Calculated properties

| Compound | System | Theory | Computed band gap [eV] |
|---|---|---|---|
| ordered W$_{0.75}$Mo$_{0.25}$S$_{1.75}$Te$_{0.25}$ | two-dimensional structure, +1.2% biaxial strain in its plane | HSE06@PBE | 1.89 |